Relaxed structures from a DFT study of Be on Ga's site at the As core of the perfect 60° dislocation in GaAs (F-43m)

They can include metastable forms and reference structures, such as a clean host or a free molecule. Learned potentials proposed many of the starting structures, and made any amorphous part.

The defect in the dipole's cell (As288BeGa287, charge -1), relaxed in r2SCAN:
576
Lattice="18.9511 -19.7375 -0.8986 22.6495 19.7375 0.508 0 0 16.0337" pbc="T T T"
As 24.821 -0.433 -0.227
As 23.011 -3.71 0.014
Ga 18.313 -2.887 -0.007
Ga 25.315 -2.87 0.016
Ga 23.177 -6.173 0.143
As 16.077 -3.759 0.075
As 20.651 -16.862 0.209
Ga 23.034 -16.03 0.205
As 23.193 -13.561 0.236
As 25.608 -10.276 0.232
Ga 20.927 -9.453 0.223
As 20.872 -6.993 0.164
As 27.957 -6.919 0.208
Ga 16.259 -6.194 0.224
As 30.334 -3.432 0.19
Ga 16.127 -16.032 0.268
As 16.277 -13.578 0.326
Ga 25.558 -12.769 0.252
Ga 18.583 -12.74 0.266
As 18.623 -10.285 0.267
Ga 27.953 -9.44 0.271
Ga 30.298 -5.99 0.273
Ga 14.065 -9.461 0.379
As 13.998 -7.04 0.373
Ga 11.671 -3.042 0.355
As 11.149 -0.66 0.396
As 11.786 -10.284 0.509
Ga 32.876 -2.735 0.495
Ga 9.482 -6.362 0.612
As 7.167 -7.046 0.724
As 9.481 -3.981 0.727
As 40.431 -0.436 0.663
As 33.504 -0.315 0.738
Ga 35.917 0.448 0.694
As 36.464 2.871 0.838
Ga 5.192 -2.861 0.864
Ga 1.207 0.439 1.045
Ga 32.139 3.974 1.009
Ga 34.447 7.05 0.96
As 5.719 -0.444 1.069
Ga 8.152 0.317 1.053
As 8.828 2.737 1.139
As 29.903 3.112 1.144
As 32.133 6.362 1.06
Ga 27.562 7.078 1.241
Ga 29.817 10.286 1.163
Ga 11.359 3.442 1.263
As 11.316 5.999 1.25
Ga 13.65 6.92 1.326
As 13.656 9.445 1.275
As 27.524 9.497 1.258
Ga 16 10.271 1.349
Ga 25.337 13.589 1.339
Ga 25.442 3.744 1.413
As 18.402 6.151 1.407
As 25.313 6.189 1.353
Ga 20.708 6.982 1.403
As 20.669 9.444 1.376
Ga 22.974 10.282 1.351
As 23.03 12.738 1.38
As 16.063 12.761 1.355
Ga 18.424 13.558 1.397
As 25.517 16.039 1.415
As 14.444 -0.552 1.543
As 16.248 2.83 1.461
As 23.207 2.86 1.504
Ga 18.548 3.683 1.491
As 18.623 16.022 1.459
Ga 21 16.864 1.466
Ga 16.669 0.378 1.67
Ga 23.615 0.42 1.733
As 21.361 -0.443 1.751
As 28.273 -0.355 1.775
As 19.508 -3.719 2.022
Ga 21.783 -2.885 1.986
As 26.6 -3.656 2.065
Ga 14.927 -2.938 2.072
Ga 28.945 -2.769 2.122
Ga 30.268 0.907 2.069
Ga 19.543 -16.024 2.222
Ga 22.044 -12.737 2.241
As 22.094 -10.27 2.23
Ga 24.424 -9.455 2.226
As 17.417 -7.014 2.227
As 24.387 -6.978 2.163
Ga 19.693 -6.172 2.16
Ga 26.713 -6.137 2.187
As 17.204 -16.881 2.259
As 19.713 -13.565 2.263
Ga 15.182 -12.72 2.344
As 29.118 -10.319 2.295
Ga 17.482 -9.458 2.276
As 31.475 -6.885 2.308
As 15.195 -10.286 2.37
Ga 12.874 -6.259 2.408
As 12.74 -3.85 2.383
Ga 10.642 -9.515 2.537
Ga 33.853 -6.12 2.454
As 34.015 -3.635 2.506
As 10.615 -7.119 2.594
Ga 36.454 -2.861 2.57
As 36.973 -0.43 2.687
Ga 39.358 0.422 2.677
Ga 6.08 -6.207 2.752
Ga 8.475 -3.1 2.775
Ga 32.572 0.734 2.786
As 6.168 -3.777 2.852
Ga 35.466 3.793 2.862
As 35.541 6.215 2.943
As 2.277 -0.418 3.044
As 33.173 3.089 2.981
As 9.054 -0.731 3.091
Ga 4.659 0.43 3.071
As 5.211 2.859 3.106
Ga 7.661 3.613 3.137
Ga 30.998 7.12 3.088
As 30.966 9.52 3.146
Ga 28.76 3.907 3.166
As 7.763 6.109 3.162
As 28.719 6.313 3.228
Ga 10.142 6.886 3.234
As 12.667 2.698 3.308
As 24.113 9.457 3.348
Ga 12.486 10.319 3.259
Ga 26.396 10.308 3.278
As 26.429 12.742 3.328
Ga 13.15 0.222 3.429
As 26.596 2.915 3.423
Ga 14.984 3.63 3.423
As 14.877 6.12 3.354
As 21.881 6.16 3.412
Ga 17.203 6.964 3.398
Ga 24.159 7.008 3.362
As 17.178 9.444 3.362
Ga 19.507 10.264 3.381
As 19.572 12.73 3.398
Ga 21.903 13.564 3.394
Ga 24.444 16.887 3.436
As 19.762 2.856 3.521
Ga 22.034 3.703 3.493
As 22.103 16.022 3.459
As 17.897 -0.45 3.722
Ga 20.153 0.408 3.714
Ga 27.04 0.499 3.726
As 24.82 -0.433 3.781
As 23.007 -3.71 4.022
Ga 18.328 -2.885 4.009
Ga 25.313 -2.871 4.024
As 16.093 -3.757 4.099
As 20.651 -16.862 4.218
Ga 23.034 -16.031 4.216
As 23.193 -13.562 4.245
As 25.608 -10.277 4.24
Ga 20.927 -9.453 4.232
As 20.871 -6.993 4.173
As 27.957 -6.92 4.216
Ga 16.265 -6.195 4.233
Ga 23.177 -6.173 4.151
As 30.335 -3.432 4.198
Ga 16.127 -16.031 4.276
As 16.276 -13.576 4.335
Ga 25.558 -12.77 4.261
Ga 18.582 -12.74 4.275
As 18.623 -10.285 4.276
Ga 27.953 -9.441 4.28
Ga 30.298 -5.99 4.281
Ga 14.07 -9.473 4.395
As 14.009 -7.054 4.399
Ga 11.649 -3.024 4.425
As 11.139 -0.648 4.396
As 11.786 -10.285 4.519
Ga 32.876 -2.735 4.504
Ga 9.481 -6.37 4.629
As 7.165 -7.048 4.734
As 9.472 -3.988 4.746
As 40.431 -0.437 4.672
As 33.503 -0.314 4.746
Ga 35.917 0.449 4.703
As 36.464 2.871 4.847
Ga 5.179 -2.861 4.883
Ga 32.139 3.974 5.017
Ga 34.447 7.049 4.969
As 5.714 -0.444 5.08
Ga 8.144 0.32 5.078
Ga 1.207 0.438 5.056
As 8.827 2.738 5.148
As 32.133 6.361 5.069
As 29.903 3.112 5.153
Ga 27.562 7.077 5.25
Ga 29.817 10.283 5.173
Ga 11.361 3.441 5.277
As 11.316 5.998 5.26
Ga 13.65 6.92 5.335
As 13.656 9.445 5.284
As 27.524 9.496 5.267
Ga 25.336 13.588 5.349
Ga 25.442 3.744 5.421
As 18.402 6.151 5.416
As 25.313 6.189 5.362
Ga 20.707 6.981 5.412
As 20.668 9.444 5.385
Ga 16 10.271 5.357
Ga 22.973 10.281 5.36
As 23.029 12.738 5.389
As 16.063 12.761 5.363
Ga 18.424 13.558 5.406
As 25.509 16.039 5.427
As 16.248 2.83 5.472
As 23.207 2.86 5.513
Ga 18.548 3.683 5.5
As 18.624 16.022 5.467
Ga 21.003 16.864 5.474
As 14.445 -0.55 5.56
Ga 16.67 0.378 5.679
Ga 23.614 0.42 5.742
As 21.36 -0.442 5.761
As 28.273 -0.355 5.783
As 19.508 -3.718 6.041
Ga 21.784 -2.884 5.998
As 26.6 -3.656 6.072
Ga 14.925 -2.938 6.09
Ga 28.945 -2.769 6.13
Ga 30.268 0.907 6.078
Ga 19.543 -16.024 6.231
Ga 22.044 -12.736 6.25
As 22.094 -10.27 6.238
Ga 24.424 -9.455 6.234
As 17.417 -7.013 6.24
As 24.387 -6.978 6.171
Ga 19.694 -6.172 6.17
Ga 26.713 -6.137 6.195
As 17.204 -16.881 6.267
As 19.713 -13.565 6.271
As 29.118 -10.319 6.303
Ga 17.482 -9.457 6.286
As 31.475 -6.885 6.317
Ga 15.183 -12.721 6.355
As 15.197 -10.288 6.387
Ga 12.873 -6.255 6.425
As 12.738 -3.844 6.428
Ga 10.643 -9.514 6.548
Ga 33.853 -6.121 6.463
As 34.015 -3.635 6.514
As 10.616 -7.119 6.609
Ga 36.454 -2.861 6.578
As 36.973 -0.43 6.695
Ga 39.358 0.422 6.686
Ga 6.08 -6.207 6.765
Ga 8.472 -3.101 6.798
Ga 32.572 0.735 6.795
As 6.166 -3.777 6.864
Ga 35.465 3.794 6.871
As 33.173 3.089 6.99
As 35.541 6.215 6.952
As 9.057 -0.734 7.103
As 2.278 -0.418 7.055
Ga 4.662 0.428 7.088
As 5.212 2.859 7.116
Ga 7.662 3.611 7.15
Ga 30.998 7.12 7.097
Ga 28.76 3.907 7.175
As 7.763 6.107 7.172
As 28.719 6.313 7.236
Ga 10.142 6.886 7.244
As 30.967 9.52 7.155
As 12.666 2.695 7.321
Ga 12.486 10.319 7.268
Ga 26.395 10.307 7.288
As 26.429 12.742 7.337
As 26.596 2.916 7.432
Ga 14.982 3.629 7.434
As 14.876 6.12 7.363
As 21.88 6.159 7.421
Ga 17.202 6.964 7.407
Ga 24.159 7.008 7.37
As 17.178 9.443 7.37
As 24.113 9.457 7.357
Ga 19.507 10.264 7.389
As 19.572 12.73 7.407
Ga 21.903 13.564 7.403
Ga 13.159 0.22 7.457
As 19.761 2.855 7.53
Ga 22.033 3.702 7.502
As 22.103 16.022 7.469
Ga 24.443 16.886 7.45
As 17.894 -0.449 7.733
Ga 20.151 0.407 7.723
Ga 27.04 0.499 7.734
As 24.821 -0.433 7.79
As 23.011 -3.71 8.031
Ga 18.315 -2.885 8.025
Ga 25.316 -2.87 8.032
As 16.077 -3.752 8.124
As 20.651 -16.862 8.227
Ga 23.035 -16.031 8.226
As 25.608 -10.276 8.248
Ga 20.927 -9.453 8.24
As 20.872 -6.993 8.182
As 27.957 -6.919 8.224
Ga 16.259 -6.19 8.243
Ga 23.177 -6.173 8.159
As 30.335 -3.432 8.206
Ga 16.127 -16.032 8.285
As 16.277 -13.578 8.344
As 23.193 -13.562 8.253
Ga 25.558 -12.769 8.27
Ga 18.583 -12.74 8.283
As 18.623 -10.285 8.284
Ga 27.953 -9.44 8.288
Ga 30.298 -5.99 8.29
Ga 14.067 -9.462 8.408
As 14.002 -7.042 8.42
As 11.144 -0.654 8.405
As 11.786 -10.283 8.53
Ga 11.661 -3.034 8.497
Ga 32.876 -2.735 8.512
Ga 9.483 -6.364 8.648
As 7.167 -7.048 8.744
As 40.431 -0.436 8.681
Ga 35.917 0.448 8.711
As 9.469 -3.985 8.765
As 33.504 -0.314 8.755
Ga 5.189 -2.861 8.902
As 36.464 2.871 8.855
Ga 32.139 3.975 9.026
Ga 34.447 7.051 8.979
As 5.724 -0.446 9.092
Ga 8.164 0.307 9.104
Ga 1.207 0.439 9.066
As 32.133 6.363 9.078
As 8.83 2.734 9.158
As 29.903 3.113 9.162
Ga 29.817 10.285 9.183
Ga 11.357 3.44 9.289
As 11.315 5.998 9.268
Ga 13.648 6.919 9.345
Ga 27.562 7.078 9.258
As 13.656 9.444 9.293
As 27.524 9.496 9.275
Ga 25.442 3.744 9.43
As 18.401 6.15 9.424
As 25.313 6.189 9.371
Ga 20.706 6.981 9.421
As 20.668 9.443 9.394
Ga 16 10.271 9.366
Ga 22.973 10.281 9.369
As 23.029 12.738 9.398
As 16.063 12.761 9.371
Ga 18.424 13.557 9.414
Ga 25.336 13.588 9.359
As 25.515 16.039 9.439
As 16.246 2.828 9.48
As 23.207 2.86 9.521
Ga 18.545 3.682 9.509
As 18.623 16.022 9.475
Ga 21.001 16.864 9.483
As 14.435 -0.545 9.582
Ga 16.661 0.375 9.689
As 21.36 -0.442 9.769
As 28.273 -0.355 9.792
Ga 23.614 0.42 9.75
As 19.513 -3.719 10.045
Ga 21.786 -2.884 10.004
As 26.601 -3.656 10.081
Ga 14.863 -2.949 10.107
Ga 28.945 -2.769 10.139
Ga 30.268 0.907 10.085
Ga 19.543 -16.024 10.239
As 22.094 -10.27 10.246
Ga 24.424 -9.455 10.242
As 17.416 -7.012 10.247
As 24.388 -6.978 10.18
Ga 19.692 -6.173 10.178
Ga 26.714 -6.136 10.204
As 17.204 -16.882 10.276
As 19.713 -13.565 10.28
Ga 22.044 -12.736 10.258
As 29.118 -10.317 10.311
Ga 17.482 -9.456 10.293
As 31.475 -6.885 10.325
Ga 15.183 -12.722 10.363
As 15.197 -10.289 10.393
Ga 12.866 -6.194 10.435
Ga 33.853 -6.12 10.471
As 34.015 -3.635 10.523
Ga 10.643 -9.503 10.557
As 10.623 -7.112 10.624
As 12.675 -3.796 10.552
Ga 36.453 -2.861 10.586
As 36.972 -0.43 10.704
Ga 39.358 0.422 10.694
Ga 6.078 -6.208 10.774
Ga 8.486 -3.11 10.84
Ga 32.572 0.735 10.803
As 6.176 -3.783 10.879
Ga 35.465 3.794 10.879
As 33.173 3.089 10.998
As 35.541 6.215 10.961
As 9.093 -0.751 11.117
As 2.28 -0.418 11.063
Ga 4.667 0.425 11.097
As 5.214 2.858 11.125
Ga 30.998 7.124 11.106
Ga 7.664 3.614 11.155
Ga 28.76 3.908 11.184
As 7.763 6.109 11.179
As 28.719 6.315 11.245
As 30.969 9.523 11.164
As 12.651 2.678 11.328
Ga 10.142 6.888 11.251
Ga 12.487 10.32 11.275
Ga 26.395 10.307 11.296
As 26.428 12.74 11.345
As 26.596 2.916 11.44
Ga 14.969 3.617 11.439
As 14.872 6.112 11.371
As 21.88 6.159 11.429
Ga 17.198 6.96 11.415
Ga 24.159 7.008 11.379
As 17.176 9.441 11.379
As 24.113 9.456 11.365
Ga 19.506 10.262 11.398
As 19.571 12.729 11.415
Ga 21.902 13.564 11.412
Ga 13.095 0.188 11.47
As 19.761 2.856 11.538
Ga 22.033 3.703 11.51
As 22.101 16.022 11.477
Ga 24.441 16.887 11.457
As 17.895 -0.45 11.74
Ga 20.15 0.406 11.731
Ga 27.04 0.5 11.743
As 24.821 -0.432 11.798
As 23.011 -3.709 12.039
Ga 18.319 -2.887 12.025
Ga 25.315 -2.87 12.041
As 16.087 -3.754 12.113
As 20.652 -16.862 12.235
Ga 23.035 -16.03 12.231
Ga 20.927 -9.453 12.248
As 20.872 -6.993 12.19
As 27.957 -6.919 12.233
Ga 23.177 -6.173 12.168
As 30.335 -3.432 12.215
Ga 16.127 -16.032 12.294
As 23.193 -13.561 12.262
Ga 25.558 -12.769 12.277
Ga 18.582 -12.739 12.291
As 18.623 -10.285 12.292
As 25.608 -10.276 12.257
Ga 27.953 -9.44 12.296
Ga 16.254 -6.19 12.25
Ga 30.298 -5.99 12.298
As 16.277 -13.578 12.352
Ga 14.067 -9.461 12.411
As 13.998 -7.046 12.414
Be 11.621 -3.052 12.439
As 11.176 -0.837 12.424
As 11.786 -10.284 12.537
Ga 32.876 -2.735 12.52
Ga 9.483 -6.314 12.647
As 9.623 -3.944 12.749
As 40.431 -0.437 12.689
Ga 35.916 0.449 12.719
As 7.177 -7.036 12.751
As 33.503 -0.314 12.763
Ga 5.181 -2.86 12.901
As 36.464 2.871 12.863
Ga 32.139 3.975 13.034
Ga 34.447 7.052 12.986
As 5.736 -0.448 13.096
Ga 8.191 0.318 13.083
Ga 1.207 0.439 13.072
As 32.133 6.362 13.086
As 8.835 2.743 13.165
As 29.903 3.112 13.17
Ga 29.823 10.296 13.19
Ga 11.355 3.446 13.288
As 11.316 6.002 13.275
Ga 27.564 7.082 13.267
As 13.657 9.445 13.3
As 27.529 9.501 13.283
Ga 25.442 3.745 13.438
As 18.401 6.15 13.432
As 25.315 6.191 13.379
Ga 13.649 6.921 13.351
Ga 20.706 6.981 13.428
As 20.668 9.443 13.402
Ga 16 10.272 13.374
Ga 22.973 10.281 13.377
As 23.029 12.737 13.406
As 16.063 12.761 13.38
Ga 18.424 13.558 13.422
Ga 25.335 13.588 13.366
As 25.51 16.038 13.446
As 16.246 2.828 13.486
As 23.208 2.861 13.529
Ga 18.545 3.682 13.515
As 18.623 16.022 13.484
Ga 21 16.864 13.491
As 14.447 -0.556 13.568
Ga 16.664 0.376 13.696
As 21.36 -0.442 13.777
As 28.273 -0.355 13.8
Ga 23.614 0.421 13.759
Ga 21.786 -2.884 14.013
As 19.512 -3.719 14.051
As 26.601 -3.656 14.09
Ga 14.874 -2.954 14.089
Ga 28.945 -2.769 14.147
Ga 30.268 0.907 14.095
Ga 19.543 -16.024 14.247
As 24.388 -6.978 14.188
Ga 19.692 -6.173 14.185
Ga 26.713 -6.137 14.213
As 17.204 -16.882 14.284
As 19.713 -13.565 14.288
Ga 22.044 -12.736 14.266
As 22.094 -10.27 14.255
As 29.118 -10.318 14.32
Ga 17.482 -9.456 14.302
Ga 24.424 -9.455 14.251
As 17.416 -7.013 14.253
As 31.475 -6.885 14.333
As 12.656 -3.802 14.286
Ga 15.183 -12.722 14.371
As 15.197 -10.289 14.398
Ga 12.859 -6.198 14.426
Ga 33.853 -6.12 14.479
As 34.014 -3.635 14.531
Ga 10.642 -9.507 14.563
As 10.617 -7.115 14.616
Ga 36.453 -2.861 14.595
As 36.972 -0.43 14.712
Ga 39.358 0.422 14.702
Ga 6.082 -6.202 14.775
Ga 8.51 -3.12 14.757
Ga 32.572 0.734 14.811
As 6.19 -3.775 14.87
Ga 35.465 3.794 14.888
As 33.173 3.089 15.006
As 35.541 6.215 14.968
As 9.074 -0.741 15.113
As 2.279 -0.418 15.069
Ga 4.666 0.426 15.091
As 5.213 2.858 15.131
Ga 30.998 7.122 15.113
Ga 7.663 3.614 15.162
Ga 28.76 3.907 15.192
As 7.763 6.109 15.187
As 30.968 9.521 15.171
As 12.664 2.7 15.329
As 28.719 6.314 15.253
Ga 10.142 6.888 15.258
Ga 12.487 10.319 15.284
Ga 26.397 10.309 15.303
Ga 13.137 0.222 15.437
As 26.596 2.916 15.448
Ga 14.981 3.629 15.446
As 14.876 6.12 15.379
As 21.88 6.16 15.437
Ga 17.202 6.964 15.423
Ga 24.159 7.009 15.387
As 17.178 9.444 15.387
As 24.114 9.457 15.373
Ga 19.507 10.264 15.406
As 19.572 12.73 15.424
As 26.431 12.743 15.353
Ga 21.902 13.564 15.42
As 19.761 2.855 15.545
Ga 22.033 3.703 15.518
As 22.101 16.022 15.486
Ga 24.44 16.887 15.464
As 17.895 -0.45 15.747
Ga 20.152 0.406 15.74
Ga 27.04 0.5 15.751
